compound	symmetry	case	method	remark	surface energy σ [J/m^2]
orthorhombic ZrMnAl	Cmcm, No. 63	(110) slab	DFT (r2SCAN)	-	1.75
Hf2Zr4SiBr12	P-1	(1-10) surface	r2SCAN+rVV10	-	0.29
SrTi2N3	Immm	(010) surface	DFT-PBEsol	-	1.24
Ti2Sn2Nb2N3	P-3m1	(0001) surface	DFT (r2SCAN)	-	0.07
monoclinic Hg5Cd12GeSe6S12	Cm, No. 8	(010) slab	r2SCAN+rVV10	-	0.42
monoclinic Sc2Rh3Ga9	C2/c, No. 15	(11-2) slab	DFT (r2SCAN)	-	1.51
monoclinic CdGa7Al7PbAs16	C2, No. 5	(22-1) slab	DFT (r2SCAN)	-	0.74
hexagonal Y2AgSi3	P6/mmm, No. 191	(11-20) slab	DFT (r2SCAN)	-	1.28
LaPd3Si	P4/nmm	(211) surface	DFT (r2SCAN)	-	1.37
orthorhombic AgInSnSe2S2	Imma, No. 74	(001) slab	DFT (r2SCAN)	may be polar	0.47
orthorhombic RbSrCl3	Pnma, No. 62	(101) slab	DFT (r2SCAN)	-	0.25
hexagonal BaMo3N6	P-62m, No. 189	(10-12) slab	DFT (r2SCAN)	perhaps lowered by a distortion	0.42
orthorhombic TlFeO3	Pnma, No. 62	(121) slab	r2SCAN+U	-	1.02
ZnGa6ON6	P63	(12-30) surface	DFT (r2SCAN)	-	1.72
Ti3IrO	Pnma	(001) surface	DFT (r2SCAN)	-	2.12
monoclinic CsAlS2	C2/c, No. 15	(010) slab	DFT (r2SCAN)	-	0.11
triclinic Zr16AsO31	P1, No. 1	(1-10) slab	DFT (r2SCAN)	-	1.02
Mg2PCl	I-42d	(110) surface	DFT (r2SCAN)	-	0.57
hexagonal Sc2Mg3Si3	P63/mcm, No. 193	(0001) slab	DFT (r2SCAN)	-	1.10
hexagonal NaGeP	P63mc, No. 186	(0001) slab	r2SCAN+rVV10	-	0.65
NiAs-type magnesium telluride	-	(10-11) slab	r2SCAN+rVV10	-	0.57
orthorhombic CaPtSn2	Immm, No. 71	(105) slab	DFT (r2SCAN)	-	0.69
rhombohedral Sc2Hf3Ir3Cu2Sn2Sb3	R3m, No. 160	(0001) slab	DFT (r2SCAN)	may be polar	1.63
orthorhombic ZrSn2N4	Imma, No. 74	(121) slab	r2SCAN+rVV10	-	1.79